According to LAK on r2SCAN geometries, an O atom (bonded to 1 In, 1 Ga and 2 Zn; 2.94 Å from the defect) at interstitial H (charge +1; as a hydroxyl; nearest metals Zn at 2.3 Å, Zn at 2.4 Å, Ga at 2.5 Å, Zn at 2.6 Å and Ga at 2.7 Å) in a-InGaZnO (In:Ga:Zn = 1:3:6) (remark: such values missed their lab check; a learned potential made the glass; the sign means little, as η is near 1) has a ¹⁷O quadrupolar coupling constant C_Q of -2.56 MHz.

According to HSE06 on r2SCAN geometries, an O atom (bonded to 3 Ga; 2.86 Å from the defect) at an O vacancy with one H 2.2 Å away (charge -1; as H on metal; the missing O was bonded to 3 Ga; the metals nearest to the vacant site are Ga at 1.6 Å, Ga at 1.6 Å, Ga at 2.5 Å, Ga at 3.2 Å and Ga at 3.3 Å) in a-InGaZnO (In:Ga:Zn = 1:3:2) (remark: such values missed their lab check; a learned potential made the glass; metals trap two of the electrons, and in HSE06 such forms are almost never as stable as charge +1) has a ¹⁷O quadrupolar coupling constant C_Q of 6.89 MHz.

According to DFT-r2SCAN, an O atom (bonded to 2 In and 2 Zn; 3.29 Å from the defect) at an O vacancy (charge 0; the missing O was bonded to 2 In, 1 Ga and 1 Zn; nearest metals Ga at 1.6 Å, In at 1.9 Å, Zn at 2.3 Å, In at 2.7 Å and Ga at 3.0 Å) in a-InGaZnO (In:Ga:Zn = 1:1:2) (remark: such values missed their lab check; a learned potential made the glass; includes a lasting rearrangement of the glass) has a ¹⁷O quadrupolar coupling constant C_Q of 1.53 MHz and an EFG tensor asymmetry of 0.76.

According to LAK on r2SCAN geometries, an O atom (neighbours Zn at 1.84 Å (which has 4 O), Zn at 1.86 Å (4 O), In at 2.05 Å (5 O); 3.91 Å from the defect) at interstitial H (charge -1; as H on metal; nearest metals Zn at 1.6 Å, In at 2.0 Å, Zn at 2.4 Å, Zn at 2.7 Å and Zn at 3.1 Å) in amorphous In-Zn oxide (In:Zn = 1:1) (remark: such values missed their lab check; a learned potential made the glass; usually not the lowest form at this charge; includes a lasting rearrangement of the glass) has a ¹⁷O quadrupolar coupling constant C_Q of 4.15 MHz and an EFG tensor asymmetry of 0.56.

According to HSE06 on r2SCAN geometries, an O atom (bonded to 2 In and 2 Zn at 1.99 to 2.19 Å) in amorphous In-Zn oxide (In:Zn = 1:5) (defect-free, quenched sample 5) (remark: such values missed their lab check; a learned potential made the glass) has a ¹⁷O quadrupolar coupling constant C_Q of 2.38 MHz.

At the HSE06 on r2SCAN geometries level, an O atom (neighbours Zn at 1.91 Å (which has 4 O), In at 2.09 Å (5 O), In at 2.21 Å (5 O), In at 2.46 Å (5 O); 2.91 Å from the defect) at an O vacancy holding one H (charge +1; as H on metal; the missing O was bonded to 3 In and 2 Zn; nearest metals Zn at 1.9 Å, In at 2.1 Å, In at 2.5 Å, In at 2.7 Å and Zn at 2.7 Å) in a-In-Zn-O (cation ratio In:Zn = 1:2) (remark: such values missed their lab check; a learned potential made the glass) shows a ¹⁷O quadrupolar coupling constant C_Q of -4.14 MHz and an EFG tensor asymmetry of 0.84.

At the HSE06 on r2SCAN geometries level, an O atom (bonded to 2 In and 2 Zn; 3.21 Å from the defect) at interstitial H (charge +1; as a hydroxyl; nearest metals Zn at 2.5 Å, Zn at 2.5 Å, Zn at 2.5 Å, Zn at 2.6 Å and Zn at 2.8 Å) in a-InGaZnO (In:Ga:Zn = 5:1:6) (remark: such values missed their lab check; a learned potential made the glass; includes a lasting rearrangement of the glass; the sign means little, as η is near 1) shows a ¹⁷O quadrupolar coupling constant C_Q of -1.48 MHz.

At the LAK on r2SCAN geometries level, an O atom (neighbours Ga at 1.83 Å (which has 5 O), Zn at 1.86 Å (4 O), Zn at 2.01 Å (4 O); 2.68 Å from the defect) at an O vacancy holding one H (charge -1; as H on metal; the missing O was bonded to 4 Zn; nearest metals Zn at 1.7 Å, Zn at 2.0 Å, Zn at 2.3 Å, Zn at 2.7 Å and Zn at 3.3 Å) in a-Ga-Zn-O (cation ratio Ga:Zn = 1:2) (remark: such values missed their lab check; a learned potential made the glass; it may ionize in a larger cell; metals trap two of the electrons, and in HSE06 such forms are almost never as stable as charge +1; includes a lasting rearrangement of the glass) shows a ¹⁷O quadrupolar coupling constant C_Q of -2.68 MHz and an EFG tensor asymmetry of 0.85.

According to LAK on r2SCAN geometries, an O atom (bonded to 3 In; 2.81 Å from the defect) at an O vacancy holding two H (charge 0; as two H on metals; the missing O was bonded to 3 In; nearest metals In at 2.2 Å, In at 2.3 Å, In at 2.4 Å, In at 3.2 Å and In at 3.2 Å) in amorphous In2O3 (remark: such values missed their lab check; a learned potential made the glass) has a ¹⁷O quadrupolar coupling constant C_Q of 5.82 MHz.

At the LAK on r2SCAN geometries level, an O atom (bonded to 2 Ga and 1 Zn; 2.93 Å from the defect) at interstitial H (charge -1; as a hydroxyl; nearest metals Zn at 2.4 Å, Ga at 2.5 Å, Ga at 2.6 Å, Zn at 2.6 Å and Ga at 2.9 Å) in a-Ga-Zn-O (cation ratio Ga:Zn = 1:1) (remark: such values missed their lab check; a learned potential made the glass; metals trap two of the electrons) shows a ¹⁷O quadrupolar coupling constant C_Q of 4.49 MHz.

At the HSE06 on r2SCAN geometries level, an O atom (bonded to 3 In and 1 Zn; to 2 In and 1 Zn without the defect; 2.82 Å from the defect) at an O vacancy holding two H (charge +2; as one H on metal and a hydroxyl; the missing O was bonded to 2 In and 2 Zn; nearest metals In at 1.9 Å, Zn at 2.1 Å, Zn at 2.2 Å, In at 2.6 Å and Zn at 3.7 Å) in a-InGaZnO (In:Ga:Zn = 5:1:3) (remark: such values missed their lab check; a learned potential made the glass; the sign means little, as η is near 1) shows a ¹⁷O quadrupolar coupling constant C_Q of 2.56 MHz.

According to LAK on r2SCAN geometries, an O atom (bonded to 2 Ga and 1 Zn; 2.84 Å from the defect) at interstitial H (charge -1; as H on metal; nearest metals Ga at 1.7 Å, Zn at 1.9 Å, Ga at 2.5 Å, Ga at 2.6 Å and Ga at 3.2 Å) in a-InGaZnO (In:Ga:Zn = 1:4:1) (remark: such values missed their lab check; a learned potential made the glass; usually not the lowest form at this charge) has a ¹⁷O quadrupolar coupling constant C_Q of 5.04 MHz.